Simulation summary

| crystal | system | functional | remark | result |
|---|---|---|---|---|
| an O vacancy near the interface of SiO2 on Si(001) (model 3) | 0.1 Å into the amorphous SiO2 from interface 1, total charge 0, reaction: Si-Si + NH3 → Si-NH2 + H-Si | RPBE | one path at one site in one model; the bonds that change differ from those named; not checked against measurements | forward energy barrier 1.90 eV; energy of the transition state relative to the final state 1.93 eV; energy of reaction (final minus initial state) -0.03 eV |
| Si_2O≡Si• defect near the interface of the Al-doped HfO₂/SiO₂/Si(001) stack | 0.4 Å into the Si from interface 4, the lower (001) face of Si against SiO2, total charge 0, reaction: Si• + H2 → Si-H + H | r2SCAN+rVV10 | one path at one site in one model; the released atom ends up bonded, not free; an end point may not be fully relaxed; more than one step, with one saddle converged; the path dips below its start; the reactants have a lower arrangement; the same calculation in HSE06 missed its lab check | forward energy barrier 0.76 eV |
| regular bond between Si and O near the interface of monoclinic HfO₂(001) on non-crystalline SiO₂ | 0.6 Å into the amorphous SiO2 from interface 1, total charge 0, reaction: Si-O + HF → Si-F + H-O | HSE06 | one path at one site in one model; the bonds that change differ from those named; an end point may not be fully relaxed; not checked against measurements | forward energy barrier 1.80 eV; energy of the transition state relative to the final state 1.07 eV; energy of reaction (final minus initial state) 0.72 eV |
| As• defect bonded to one each of Al, Ga and In near the Al₂O₃/In₀.₅Ga₀.₅As(001) (As-terminated) interface | 1.1 Å into the In0.5Ga0.5As from interface 1, the upper As-terminated (001) face of In0.5Ga0.5As against Al2O3, total charge 0, reaction: among the atoms of As• + NH3, a step that breaks As-As and N-H and forms As-H and As-N | LC-ωPBE | one path at one site in one model; a more direct path may be much lower; an end point may not be fully relaxed; not checked against measurements | forward energy barrier 1.18 eV; energy of the transition state relative to the final state 0.55 eV |
| oxygen vacancy (V_O) close to the interface between amorphous Al₂O₃ and amorphous SiO₂ | 0.5 Å into the amorphous SiO2 from interface 1, total charge 0, reaction: the O vacancy + H2 → 2 H on its cations | HSE06 | one path at one site in one model; not checked against measurements | forward energy barrier 2.44 eV; energy of the transition state relative to the final state 2.76 eV; energy of reaction (final minus initial state) -0.31 eV |
| near-interface Ge dangling bond with two Si and one Ge back-bonds at SiO₂ on strain-relaxed Si₀.₂₅Ge₀.₇₅(001) | 1.4 Å into the Si0.25Ge0.75 from interface 1, total charge 0, reaction: Ge• + NH3 → Ge-NH2 + H | LC-ωPBE | one path at one site in one model; the bonds that change differ from those named; the released atom ends up bonded, not free; an end point may not be fully relaxed; the path dips below its start; not checked against measurements | forward energy barrier 1.58 eV |
| O vacancy near the SiO₂/4H-SiC(11-20) interface | 3.2 Å into the amorphous SiO2 from interface 1, total charge 0, reaction: Si-Si + H2 → Si-H + H-Si | r2SCAN+rVV10 | one path at one site in one model; may include a change elsewhere in the stack; not checked against measurements | forward energy barrier 2.64 eV; energy of the transition state relative to the final state 2.68 eV; energy of reaction (final minus initial state) -0.04 eV |
| •Si≡Si3 defect near the HfO₂/Si(001) interface | 0.7 Å into the Si from interface 2, the lower (001) face of Si against HfO2, total charge 0, reaction: Si• + H2S → Si-SH + H | LC-ωPBE | one path at one site in one model; a route with other bond changes is lower; the released atom ends up bonded, not free; the reactants have a lower arrangement; not checked against measurements | forward energy barrier 0.20 eV |
| normal Al-O bond in the near-interface region of SiO₂ on the polar faces of Al₀.₂₅Ga₀.₇₅N | 0.1 Å into the amorphous SiO2 from interface 1, the metal face, (0001), of Al0.25Ga0.75N against SiO2, total charge 0, reaction: Al-O + H2 → Al-H + H-O | RPBE | one path at one site in one model; the reactants have a lower arrangement; not checked against measurements | forward energy barrier 0.57 eV; energy of reaction (final minus initial state) 0.54 eV |
| an O vacancy near the interface of Al2O3 on Si(001) | 0.5 Å into the amorphous Al2O3 from interface 2, the lower (001) face of Si against Al2O3, total charge +1, reaction: H in the O vacancy → the vacancy + H on a nearby anion | HISS | one path at one site in one model; not checked against measurements | forward energy barrier 1.71 eV |
| silicon dangling bond back-bonded to three oxygen atoms near the interface of SiO₂ with Si₀.₅Ge₀.₅(001) coherently strained to Si | 3.6 Å into the amorphous SiO2 from interface 2, total charge 0, reaction: Si-F + H2O → Si-OH + HF | HISS | one path at one site in one model; not checked against measurements | forward energy barrier 1.40 eV |
| near-interfacial V_O in Si₀.₇₅Ge₀.₂₅(001)/SiO₂/HfO₂ (Si₀.₇₅Ge₀.₂₅ pseudomorphic to Si) | 2.6 Å into the amorphous SiO2 from interface 1, the upper (001) face of Si0.75Ge0.25 against SiO2, total charge 0, reaction: among the atoms of Si-Si + H2O, a step that breaks Si-H and O-H and forms Si-H and O-H | r2SCAN | one path at one site in one model; a more direct path may be much lower; not checked against measurements | forward energy barrier 3.04 eV; energy of the transition state relative to the final state 3.04 eV |